K2NaMoO4 [I-4, No. 82] by r²SCAN+U → antiferromagnetic ordering temperature 1.4 K, MFA critical temperature T_c 2.8 K, Curie–Weiss temperature -4.9 K, magnon bandwidth 1.6 meV, maximum spin-wave velocity 0.99 km/s, lowest magnon velocity 0.34 km/s